First-principles data

[DD-r2SCAN] anatase TiO₂, Y(Ti)–N(O) complex, most stable geometry for each charge state (remark: the supercell may bias an open shell's anisotropy; not checked against measurements): slope of the formation energy with tensile biaxial strain in the (001) plane (charge +1, Fermi level at the valence band top) = -142 meV/%, slope of the formation energy with tensile strain under uniaxial stress along [100] (charge +1, Fermi level at the valence band top, minimum over orientations) = -74 meV/%, slope of the formation energy with tensile strain under uniaxial stress along [100] (charge +1, Fermi level at the valence band top, maximum over orientations) = -39 meV/%
[optB88-vdW//rev-vdW-DF2] reaction 5 MoCl5(g) + 34/3 SiH3CH3(g) → Mo5Si3(s) + 25/3 SiCl3CH3(g) + 31/2 H2(g) + 3 CH4(g) (remark: this method missed its lab check, putting depositions too far uphill): electronic reaction energy = -21.10 eV, reaction free energy with each gas at 1 bar (200 °C) = -25.68 eV, reaction free energy with each gas at 1 bar (300 °C) = -26.55 eV, reaction free energy with each gas at 1 bar (400 °C) = -27.45 eV
[r2SCAN molecular dynamics] bare W(100), one impact of a neutral 25 eV He atom, incident along the normal, on a line that passes 1.18 Å from W at the top and 1.79 Å from W at the top, slab at 0 K, depths below the host's highest atom, negative above it (remark: one trajectory, not a mean): gain in potential energy (at 212.7 fs) = 9.19 eV, gain in potential energy (at 255.4 fs) = 7.15 eV, gain in potential energy (at 339.4 fs) = 7.80 eV
[PBEsol ΔSCF on HSE06 geometries] amorphous Al₂O₃/amorphous In₃GaZn₂O₈ heterostructure, Al atom (bonded to 5 O at 1.79 to 1.94 Å; 2.3 Å from the defect's centre; 5.5 Å into the amorphous Al2O3 from the other interface) at an O vacancy (charge 0; 4.2 Å into the amorphous Al2O3 from the interface) in a stack (remark: atoms' shifts narrowly missed their lab check; one small model of the interface; the frozen core made Al's shifts 12% off in test molecules): core-level Al 2p binding-energy shift (relative to the same atom without the defect) = -0.20 eV, initial-state part of the Al 2p shift (relative to the same atom without the defect) = -0.08 eV, final-state (screening) part of the Al 2p shift (relative to the same atom without the defect) = -0.12 eV